ordered Ge0.25Si0.75O2 (space group Cmmm), neutral Ge-on-Si antisite defect (GeSi) (site 1 of 2), 24-atom simulation cell, with respect to the elemental phases; DFT-PBE; E_form: 3.25 eV
ordered Cd0.5Hg0.5S (space group P-4m2), neutral Hg-on-S antisite defect (HgS), 32-atom simulation cell, with respect to the elemental phases; DFT-r2SCAN; E_form: 2.99 eV